DFT results

compound  system  functional  remark  E_act vs. separately adsorbed reactants [eV]
surface reaction NH3_ads + O_ads → NH2_ads + OH_ads on Al-terminated NiAl(100)  -  r2SCAN+rVV10//rev-vdW-DF2  the same calculation in rev-vdW-DF2 missed its lab check; a lower minimum lies just before the saddle; the top lies below the separated reactants or products  -0.05
reaction Mo(CH2CHCH2)Cp(CO)2* + O* → Mo(CH2CHCH)Cp(CO)2* + OH* on Mo(110) precovered with 9.1 O per nm²  surface cell area 1.75 nm²  optB88-vdW//rev-vdW-DF2  the same calculation in rev-vdW-DF2 missed its lab check on clean surfaces' barriers; the layer rearranges into a higher form than its reference, and a lower one may exist  1.62
step from cyclo[CCH(O)CH2CH2CCHCH2CH2]* and O* (initial state) to cyclo[CCH(O)CH2CH2CCHCHCH2]* and OH* (final state) on the Rh(100) facet  -  RPBE//rev-vdW-DF2  a lower path, on which other bonds change too, may exist  1.42
ALD surface step RuCl* + H* → Ru* + HCl* on the Al/Ru-terminated RuAl(110) slab  -  r2SCAN+rVV10//rev-vdW-DF2  the same calculation in rev-vdW-DF2 missed its lab check; the path's real top is probably higher; probably too high; only an estimate, as no saddle converged; the slab's lower magnetic state isn't used  2.51